DFT results

MoW2Nb in #71 by r²SCAN → Bader partial charge averaged over Nb sites 0.77 e, Bader partial charge averaged over W sites -0.31 e, Bader partial charge averaged over Mo sites -0.14 e
Y2Zn3Si in Pmc21 by r²SCAN → hyperbolic spectral bandwidth Δ(ħω) 0.00 eV, average imaginary part of the interband relative permittivity (800–2500 nm) 37
C6H6BrCuNO4 in #14 by r²SCAN+rVV10 → H–Br nearest-neighbor distance 2.33 angstrom
ThSiS in #139 by r²SCAN → R at λ = 450 nm 37 %, R at λ = 550 nm 38 %, R at λ = 633 nm 37 %, R at λ = 650 nm 36 %
RuNiSbO6 in #163 by r²SCAN+U → formation energy from the elements -1.32 eV atom⁻¹
Na2NpTeO7 in Ama2 by r²SCAN shifted to the HSE06 gap → long-wavelength limit of the optical refractive index n_∞ 1.89, electronic part of the relative permittivity (ε_el) 3.57, refractive index at a wavelength of 589 nm 1.94, static electronic birefringence 0.021, Δn at 589 nm 0.021, V-number 26
C2H10N2OS3W in P21/c by r²SCAN+rVV10 → average Bader volume per N atom 12.7 Å^3, average Bader volume per H atom 4.0 Å^3, average Bader volume per W atom 14.3 Å^3, average Bader volume per C atom 8.0 Å^3, average Bader volume per O atom 17.8 Å^3, average Bader volume per S atom 33.8 Å^3
Sr5P3F in P63/mcm by r²SCAN+rVV10 → V_zz at the P nucleus 1.93 ×10²¹ V/m², (V_xx − V_yy)/V_zz at the P site 0.64, V_zz at the F nucleus 1.85 ×10²¹ V/m², (V_xx − V_yy)/V_zz at the F site 0.00
CoGa3 in P42/mnm by r²SCAN → V_zz at the Co nucleus 1.91 ×10²¹ V/m², (V_xx − V_yy)/V_zz at the Co site 0.16, size of the Co NMR quadrupolar coupling C_Q 19.4 MHz, highest pure quadrupole resonance frequency of cobalt 4.15 MHz
RhZn2O4 in #91 by r²SCAN → compression modulus 177 GPa
Ba2P2Se6 in #148 by r²SCAN+rVV10 → average Bader volume per Ba atom 29.0 Å^3, average Bader volume per P atom 14.1 Å^3, average Bader volume per Se atom 32.7 Å^3
Y4MgCu5 in P4/mmm by r²SCAN → Y-4d N(E_F) per eV per Y atom 0.81, Cu-3d N(E_F) per eV per Cu atom 0.097